r2SCAN+rVV10 gives the reaction Hf(OH)* + 3 F* → Hf vacancy + HfF3(OH)(g) at a top Hf atom (originally bonded to 6 F; already out on the surface, 6.3 Å from its lattice site) on m-HfO2(-111) fluorinated to 18.3 F per nm² (restructured surface, 1.31 nm² supercell) (remark: not checked against measurements; the surface has many rebuilt forms, and lower ones may exist; the surface is metastable, as it has a lower form) an energy to desorb the etch product of 2.82 eV.
HSE06-D3(BJ)//r2SCAN+rVV10 predicts that the reaction Al(NH3)2* + 3 F* → Al vacancy + AlF3(NH3)2(g) at a top Al atom (originally bonded to 6 F) on six-coordinate site of α-AlF3(01-12) (in-plane supercell area: 1.92 nm2) (remark: not checked against measurements; a state may be metastable) has an energy to desorb the etch product of 4.49 eV.